Calculated properties

Within HSE, LiHoS2 [P-42_1m] (remark: 4f levels left out) is found to have a theoretical least direct gap of 3.19 eV.

Within r²SCAN+D4, a (10-12)-oriented ZnSi2 surface [P6_3/mmc] is found to have a surface energy of 0.76 J/m2.

V4S7 [P-3] was studied in r²SCAN, where its formation energy equals -1.11 eV/atom.

Cu2CdSnTe3S [Cm] was studied in HSE, where its theoretical least direct gap equals 0.73 eV.

Within r²SCAN, N-phase NaNbO3 is found to have a largest coupling of a longitudinal thickness vibration of 36.7 %, a largest longitudinal piezoelectric strain coefficient of 85.0 pC/N, a largest longitudinal piezoelectric stress coefficient of 5.65 C/m², a largest transverse coefficient e31,f of a clamped film of 7.29 C/m², a largest longitudinal piezoelectric voltage coefficient of 93.9 mV m/N and a largest harvesting figure e31,f²/ε of 61.2 GPa.

Within r²SCAN+rVV10, TlGaO2 [P2_12_12_1] is found to have a net magnetic moment of 0.00 μB/atom.

Within r²SCAN, Ge5Si [Pbam] is found to have a volume of 22.9 Å³/atom.

Within r²SCAN+rVV10, delafossite AgScO2 is found to have a formation energy of -2.53 eV/atom.

Ag2In2Te3Se [C2] was studied in r²SCAN+rVV10, where its net magnetic moment equals 0.00 μB/atom.

CuPd3O4 [Cmmm] (temperature: 300) was studied in Boltzmann equation in PET-MAD, on a structure that the potential relaxed and DFT didn't, where its share of the lattice thermal conductivity that is tunnelling between modes at 300 K by the Boltzmann equation in a learned potential equals 0.00 %, its share of the heat-carrying phonons' scattering that is by four-phonon collisions at 300 K by the Boltzmann equation in a learned potential equals 8.0 %, its free path beyond which half of the heat is carried at 300 K by the Boltzmann equation in a learned potential equals 112.6 nm, its lattice thermal conductivity along a at 300 K by the Boltzmann equation in a learned potential equals 36.34 W/(m K), its lattice thermal conductivity along b at 300 K by the Boltzmann equation in a learned potential equals 54.47 W/(m K) and its lattice thermal conductivity along c at 300 K by the Boltzmann equation in a learned potential equals 45.24 W/(m K).

Si2Te3 [C2] (carriers: electrons, per-atom: 0.05) was studied in r²SCAN, where its superconducting temperature with 0.05 electrons per atom in r2SCAN equals 1.6 K, its superconducting temperature by anisotropic theory with 0.05 electrons per atom in r2SCAN equals 1.5 K, its electron-phonon coupling λ with 0.05 electrons per atom in r2SCAN equals 0.56 and its logarithmic mean energy of the phonons that couple with 0.05 electrons per atom in r2SCAN equals 8.5 meV.

Within r²SCAN, TiSiC2 [P3m1] is found to have a density of 3.99 g/cm³, an energy above competing phases of 197 meV/atom and a cohesive energy of 6.58 eV/atom.

Within r²SCAN, a (121)-oriented perovskite PrScO3 surface is found to have a surface energy of 1.33 J/m2.

TlCuO [I4/m] was studied in perturbation theory (r²SCAN+U), where its electronic permittivity, as AMSET was given it equals 7.0.

a (101)-oriented Ba2PbSbO6 surface [C2/m] was studied in r²SCAN, where its work function equals 3.58 eV.

a (10-10)-oriented K3NaBe2F8 surface [P-3m1] was studied in r²SCAN, where its surface energy equals 0.45 J/m2.